PBEsol on HSE06 geometries run on beta-Si3N4 in P6_3/m, O(i)–O(N) pair, charge 0, spin 1/2, on the N site with 3 Si at a mean 1.73 Å, about Cs symmetry, nucleus: Si with 4 N at 1.71 to 1.77 Å, 2.92 Å from the atom with the most spin, mean of 2 alike (remark: the isotropic part lacks core polarization) finished: isotropic hyperfine constant a(²⁹Si) = 7.71 MHz, ²⁹Si anisotropic hyperfine parameter b (with A∥ = a + 2b) = -0.80 MHz
DD-PBE0 on HSE06 geometries run on 4H-SiC in P63mc, O on C's site next to a vacancy of Si, 4H polytype, charge -1, spin 1/2, on the hexagonal site of C and the quasi-cubic site of Si, about C1 symmetry, nucleus: Si with 4 C at 1.83 to 1.91 Å, 1.83 Å from the atom with the most spin (remark: the isotropic part lacks core polarization) finished: isotropic hyperfine constant a(²⁹Si) = 28.3 MHz, ²⁹Si anisotropic hyperfine parameter b (with A∥ = a + 2b) = 0.48 MHz
r²SCAN on HSE06 geometries run on Si, C(i)–S(Si) pair, charge +1, spin 1/2, about Cs symmetry, nucleus: Si with 1 C at 1.89 Å and 3 Si at 2.35 to 2.43 Å, 1.89 Å from the atom with the most spin (remark: the isotropic part lacks core polarization) finished: isotropic hyperfine constant a(²⁹Si) = 22.9 MHz, ²⁹Si anisotropic hyperfine parameter b (with A∥ = a + 2b) = 1.03 MHz